Simulation summary

PBEsol gives Al6Mo2Ti7Sc [C2, #5] an average distance from Sc to its 14 nearest neighbors of 2.965 angstrom and an average distance from Ti to its 14 nearest neighbors of 2.927 angstrom.